[PBEsol + Landauer transport] fcc Cu Σ11 (113)[1-10] symmetric tilt GB with H at the boundary, interstitial, 3.14 solute atoms per nm² (remark: the same calculation in r2SCAN missed its lab check on pure metals' clean boundaries): segregation-induced change in GB specific resistance = 0.0549 fΩ m², AR = 0.120 fΩ m², R̄ = 12.0 %, Landauer conductance per unit area = 1.000 ×10¹⁵ S/m²